Task: estimate the HSE06-D3(BJ)//r2SCAN+rVV10 result for the reaction O-H* + Ru(EtCp)(dmpd) → O-Ru(EtCp)* + Hdmpd (Ru(EtCp)(dmpd) = (2,4-dimethylpentadienyl)(ethylcyclopentadienyl)ruthenium) on methyl-terminated amorphous SiO2 with residual OH (2.8 Si-CH3 and 1.4 OH per nm²), a model of SiOCH (1.45 nm² cell) (remark: r2SCAN+rVV10 missed its lab check on barriers; one patch of a glass that a learned potential made; the saddle may be that of another motion; the slab may have a lower form).
Answer: ΔE‡ (from the adsorbed state) 1.37 eV and transition-state level, with the zero of energy at the separated reactants 0.33 eV

Task: estimate the HSE06-D3(BJ)//r2SCAN+rVV10 result for the reaction Cl* + H* → HCl(g) (recombinative desorption) at facing atoms of two dimer rows (Si-Cl and Si-H) on otherwise clean Si(001)-(2×1) surface (2.36 nm² cell) (remark: r2SCAN+rVV10 missed its lab check on barriers; a spin crossing wasn't calculated; a state with two lone dangling bonds may have a lower, spin-polarized form).
Answer: activation energy 2.21 eV, ΔE‡_rev (adsorbed products) 0.06 eV and energetic span of the reaction path, desorption included (largest rise from any state to a later one) 2.60 eV

Q: What does rev-vdW-DF2//r2SCAN+rVV10 give for the reaction H* + H* → H2(g) (recombinative desorption) at neighbouring atoms of two dimers in one row (Si-H and Ge-H) on otherwise clean Si0.5Ge0.5(001)-2×1, strained to the lattice of Si (−2.0%) (2.36 nm² cell) (remark: r2SCAN+rVV10 missed its lab check on barriers; a higher saddle may lie on the way; one random arrangement of the alloy)?
A: The activation energy is 1.79 eV and the ΔE‡_rev (adsorbed products) is 0.58 eV.

Task: estimate the HSE06-D3(BJ)//r2SCAN+rVV10 result for the reaction Ru(dmbd)(CO)2* + H2 → RuH(CO)2(dmbd·H)* on amorphous Si3N4 with 4.3 NH2 and 4.3 NH per nm², carrying the product of Ru(dmbd)(CO)3 → Ru(dmbd)(CO)2* + CO (1.16 nm² cell) (remark: not checked against measurements; a higher saddle may lie on the way; its edge-sharing tetrahedra may be unusually reactive; one patch of a glass that a learned potential made; the slab has a lower form).
Answer: ΔE‡ (from the adsorbed state) 0.86 eV and transition-state level, with the zero of energy at the separated reactants 0.76 eV